Simulation summary

- ordered WS$_{0.5}$Se$_{1.5}$ (space group P2/m), +2% (001) biaxial strain: GW (G0W0 from PBE) computed smallest direct gap 1.629 eV
- ordered Hf$_{0.5}$Zr$_{0.5}$O$_{2}$ (space group Pc), -0.5% uniaxial strain parallel to [100]: PBE0@PBE computed smallest direct gap 6.497 eV